Simulation summary

At the r2SCAN on r2SCAN+rVV10 geometries level, a surface As atom (bonded to 3 Ga, and to Al of the adsorbate; 0.2 Å below the adsorbate-free surface's top heavy atom) beside intact adsorbed AlMe2(OiPr) on bare GaAs(110) (coverage 0.74 per nm²) shows an atoms-in-molecules (AIM) charge on As in the ground state of -0.94 e and a final-state Bader charge of As, including the core-hole charge of -0.90 e.
According to r2SCAN on r2SCAN+rVV10 geometries, a surface As atom (bonded to In, and to 2 O of the adsorbate; 0.5 Å above the adsorbate-free surface's top heavy atom) beside reacted O3 (split into O2 (on As and Ga) and O (on As and Ga)) on bare In0.5Ga0.5As(110) (coverage 0.69 per nm²) (remark: the alloy is an ordered stand-in; other products may be lower) has an atoms-in-molecules (AIM) charge on As in the ground state of 0.89 e and a final-state Bader charge of As, including the core-hole charge of 0.88 e.
At the r2SCAN level, the As_Si–F_i pair in 4H-SiC (4H polytype, charge 0, on the Si site with 4 C at 1.88 to 1.89 Å, atom: As with 4 C at 1.93 to 1.95 Å, part of the defect) shows a QTAIM atomic charge of As in the ground state of 1.28 e.